formula & symmetry & system & method & computed min. direct gap [eV] \\
\hline
ZnGeO$_3$ (zinc metagermanate) & #72 & with the lattice vectors of ZnSiO$_3$ & PBE0@PBE & 5.058 \\
In$_2$Al$_2$As$_3$Sb & #6 & - & HSE06@PBE & 1.015 \\